First-principles data

We ran r²SCAN on a C substitutional on O in o-HfO₂ in Pca2₁, orthorhombic (in its lowest form at each charge) (remark: not checked against measurements) and found that its relaxation volume for q = -2, EF at the VBM is 8.4 Å³, its defect relaxation volume in charge state -2 at EF = E_CBM is 4.8 Å³, its ∂E^f/∂ε_biax, (001) plane, tensile ε > 0, q = -2, EF = VBM is -123 meV/% and its slope of defect formation energy vs. tensile strain, uniaxial stress along [100], charge -2, Fermi level at the valence band edge is 7 meV/%. When interstitial Ge in 4H-SiC (in the lowest form on its migration path) is calculated with HSE (remark: a rival form or path lies close; not checked against measurements), the relaxation volume for q = +2, EF at the VBM is 14.3 Å³ and the defect relaxation volume in charge state +2 at EF = E_CBM is 15.0 Å³.